| Compound | Symmetry | Method | Remark | Hole eff. mass (directional harmonic avg.) [mₑ] |
|---|---|---|---|---|
| Sr3VBiO8 | R3m | r2SCAN+D3(BJ)-ATM | doubtful | 4.900 |